Calculated properties

Calculations on LiHgAsO4 (space group I-4) with DFT-r2SCAN yield a mass that the first step gives off as O2 of 2.3 %.
Calculations on Cd2TeO5 (space group P2_1/c) with DFT-r2SCAN yield a mass that the first step gives off as O2 of 1.5 %.
Calculations on Mg3HgO4 (space group Pmn21) with DFT-r2SCAN yield a mass that the first step gives off as O2 of 4.7 %.